rev-vdW-DF2 with spin-orbit coupling predicts that a bilayer of α-In2Se3 (fourfold side up) on α-In2Se3 (fourfold side down) in AbBcA BaCcB stacking (at +2% biaxial strain, sites lettered from the bottom, anions in capitals) (remark: not checked against measurements) has a mean on-site electrostatic potential of the top layer with respect to that of the bottom layer of 34.4 mV.

rev-vdW-DF2 with spin-orbit coupling gives a parallel bilayer of MoSi2N4 in AbBcBbA BcCaCcB stacking (sites lettered from the bottom, anions in capitals) (remark: not checked against measurements) a mean on-site electrostatic potential of the top layer with respect to that of the bottom layer of 132.3 mV.

HSE06 on r2SCAN+rVV10 geometries gives AcBbA BcCaB-stacked bilayer Ga₂S₃ (α-In₂Se₃ structure) with the tetrahedral sides facing each other (stacking listed bottom to top, anions in uppercase) (remark: not checked against measurements) a mean on-site electrostatic potential of the top layer with respect to that of the bottom layer of -2.7 mV.

HSE06 on r2SCAN+rVV10 geometries predicts that a van der Waals stack of two oppositely oriented PtSe₂ monolayers in the AbC AcB arrangement (stacking listed bottom to top, anions in uppercase) (remark: not checked against measurements) has a mean on-site electrostatic potential of the top layer with respect to that of the bottom layer of 77.1 mV.